Simulation summary

hydroxylated monoclinic HfO2(001), with 7.6 bridging OH per nm², Cl atom (in Cl2Hf; bonded to Hf) of the adsorbed product of the step O-H* + O-HfCl3* → (O)2HfCl2* + HCl (earlier: HfCl4 binds at O-H and loses Cl as HCl), coverage 0.95 per nm² by r2SCAN ΔSCF on r2SCAN+rVV10 geometries (remark: its lab check passed, but had no case like this; the product may have lower forms) => Cl 2p3/2 BE (vs. E_vac of the adsorbate-free surface, one-point calibration to experiment) 203.72 eV